Simulation summary

crystal, space group, method, result
AgCuHgSiSe4, I-4, LDA, formation energy -0.25 eV per atom
Al4La4SeS, "C2/m, #12", TPSS, density of states within about 0.4 eV of the Fermi level 0.419 states/eV per atom